Computed values

HgGaAlTe3Se in P1 by DFT-r2SCAN => E_f -0.49 eV/atom
Ca2Co4B4ON in Cmmm, +2.4% uniaxial strain along [100] by TASK => density of electronic states g(E) within roughly 0.4 eV on either side of the Fermi level 0.482 states/eV per atom
tetragonal Cu2GaIn3 in P-4m2, tetragonal by DFT-r2SCAN => ρ(300 K) 6.5 μΩ-cm
orthorhombic ZrSi2C3 in Imm2, orthorhombic by SevenNet-0 (machine-learned potential) => shear modulus (VRH average) 68.45 GPa, Hill-averaged Young's modulus 183.5 GPa, Poisson's ratio (Voigt–Reuss–Hill average) 0.340, longitudinal wave speed cL in a polycrystal 8.233 km s⁻¹, shear sound speed (polycrystalline) 4.051 km s⁻¹, ΘD (elastic) 588.7 K
monoclinic Si (silicon) in C2/m, monoclinic, at 1 GPa by ωB97X => calculated minimum direct band gap 5.824 eV; vs experiment: Si (phase not stated) at ambient pressure: smallest direct gap 3.4 eV (4.2 K, at Γ point)
trigonal Ga3AlN3As in P3m1, trigonal by MACE-MPA-0 (machine-learned potential) => lowest q = 0 optical phonon frequency ν_opt (minus sign if imaginary) 67.41 cm^-1
monoclinic Hf2ZrVN2 in Pm, monoclinic by DFT-HSE06 (remark: doubtful: it includes the strain energy of another functional's geometry) => E_f -1.15 eV/atom
MgZrO3 in R3c by LAK (remark: doubtful: it includes the strain energy of another functional's geometry) => E_f -3.46 eV/atom